With DFT-PBEsol, we obtain for V2AgCu [P4mm] a N(E) within ~0.2 eV of E_F of 1.059 states/eV per atom, an average Fermi velocity of 2.668 10⁵ m/s, an isotropically averaged Drude plasma energy of 4.436 eV, a bare in-plane plasma frequency ω_p,ab of 4.717 eV, a c-axis Drude plasma frequency of 3.814 eV and a direction-averaged ρλ of 8.077 10⁻¹⁶ Ω m².
With DFT-HSE06, we obtain for CuAuCdGeS3Te [P1] (at a pressure of 1 GPa) a longest Cu bond length in the first coordination shell of 2.614 Å and a volumetric strain of -1.979 %.